4H-SiC:As (P63mc, 0.781% of C sites, [As] = 3.8×10²⁰ cm⁻³), periodic array of neutral dopants, site beside 4 Si (hexagonal), at the undoped r2SCAN lattice, site symmetry 3m, no spin-orbit coupling by r2SCAN (remark: not checked against measurements; another form is close in energy, and other methods may prefer it; the mass is rough, as the band is strongly mixed) => ratio of doped to pristine band group velocity at the Fermi level, with supercell folding corrected for 0.97
GaAs (F-43m) with Si on 6.25% of the Ga sites (1.4×10²¹ cm⁻³), periodic array of neutral dopants, at the undoped r2SCAN lattice, no spin-orbit coupling by HSE06 on r2SCAN geometries (remark: not checked against measurements) => ratio of doped to pristine band group velocity at the Fermi level, with supercell folding corrected for 1, spectral weight of the unfolded band at the Fermi surface 91 %, Si character of the band at the Fermi surface 7.3 %, host band weight on the substitution site before doping (at the Fermi surface) 3.9 %
S-doped GaN (P63mc, 2.08% of N sites substituted, 9.2×10²⁰ cm⁻³), periodic array of neutral dopants, at the undoped r2SCAN lattice, no spin-orbit coupling by TASK on r2SCAN geometries (remark: not checked against measurements) => ratio of doped to pristine band group velocity at the Fermi level, with supercell folding corrected for 0.99, spectral weight of the unfolded band at the Fermi surface 96 %, S character of the band at the Fermi surface 0.6 %, host band weight on the substitution site before doping (at the Fermi surface) 1.3 %
As-site-doped InAs (F-43m) with 5.6×10²⁰ C atoms per cm³ (3.12% of that sublattice), periodic array of neutral dopants, at the undoped r2SCAN+rVV10 lattice, no spin-orbit coupling by r2SCAN (remark: not checked against measurements) => ratio of doped to pristine band group velocity at the Fermi level, with supercell folding corrected for 0.97, spectral weight of the unfolded band at the Fermi surface 97 %, C character of the band at the Fermi surface 1.8 %, host band weight on the substitution site before doping (at the Fermi surface) 2.3 %
2H-phase MoSe2 (P63/mmc) with 2.08% As-for-Se substitution (dopant concentration 6.7×10²⁰ cm⁻³), bulk layered crystal, periodic array of neutral dopants, at the undoped r2SCAN+rVV10 lattice, no spin-orbit coupling by r2SCAN on r2SCAN+rVV10 geometries (remark: not checked against measurements) => ratio of doped to pristine band group velocity at the Fermi level, with supercell folding corrected for 0.96, spectral weight of the unfolded band at the Fermi surface 78 %, As character of the band at the Fermi surface 4.1 %, host band weight on the substitution site before doping (at the Fermi surface) 0.5 %
In-site-doped InAs (F-43m) with 6.6×10²⁰ Sn atoms per cm³ (3.7% of that sublattice), periodic array of neutral dopants, at the undoped r2SCAN+rVV10 lattice, no spin-orbit coupling by HSE06 on r2SCAN geometries (remark: not checked against measurements) => ratio of doped to pristine band group velocity at the Fermi level, with supercell folding corrected for 0.99, spectral weight of the unfolded band at the Fermi surface 84 %, Sn character of the band at the Fermi surface 6.6 %, host band weight on the substitution site before doping (at the Fermi surface) 2.2 %
Si (Fd-3m) doped with 1.85 at.% substitutional In (9.2×10²⁰ cm⁻³), periodic array of neutral dopants, at the undoped r2SCAN lattice, no spin-orbit coupling by r2SCAN (remark: not checked against measurements; the mass is rough, as the band is strongly mixed) => ratio of doped to pristine band group velocity at the Fermi level, with supercell folding corrected for 0.96
InGaZnO4:Tl (R3m, 11.1% substitution on the In site, [Tl] = 1.4×10²¹ cm⁻³), crystal with Ga and Zn in separate layers, periodic array of neutral dopants, at the undoped r2SCAN lattice, no spin-orbit coupling by LAK on r2SCAN geometries (remark: not checked against measurements) => conduction electron group velocity as a fraction of the undoped band's at the filling level for one electron per dopant atom, corrected for folding by the dopant superlattice 0.93, spectral weight of the unfolded conduction band at the hypothetical E_F for n = N_dopant 82 %, Tl character of the CB (at E_F for 1 e⁻ per dopant) 18 %, projected weight of the undoped conduction band on the atom to be replaced, at the level one electron per dopant would reach 2.9 %